| Formula | Space group | Case | Functional | Magnetic moment [μB per atom] |
|---|---|---|---|---|
| LuNiFeO4 | R3m, no. 160 | -2% biaxial strain in the (0001) plane | PBE | 0.68 |